First-principles data

formula  space group  functional  remark  electronic thermal conductivity LσT at 300 K (Wiedemann–Franz) [W m⁻¹ K⁻¹]  Pugh ratio (K/G)  longitudinal sound velocity [km s⁻¹]  transverse acoustic velocity [km s⁻¹]  vm [km s⁻¹]  θ_Debye [K]  glass limit of κ_lat [W m⁻¹ K⁻¹]
tetragonal ordered Ta0.375Nb0.625  P4/mmm, #123  DFT-r2SCAN  metallic, and in good metals electrons carry most of the heat  35  4.47  4.54  1.88  2.13  242  0.67